Computed values

Within r²SCAN, LiBaB3S6 [Cc] (remark: signs depend on the cell's orientation) is found to have a SHG coefficient d12 of 5.92 pm/V, a SHG coefficient d11 of -4.54 pm/V, a SHG coefficient d32 of -1.58 pm/V, a SHG coefficient d33 of 1.22 pm/V, a SHG coefficient d13 of 0.21 pm/V and a SHG coefficient d31 of 0.04 pm/V. Within r²SCAN, InS [P-6m2] (remark: signs depend on the cell's orientation) is found to have a SHG coefficient d22 of -26.6 pm/V.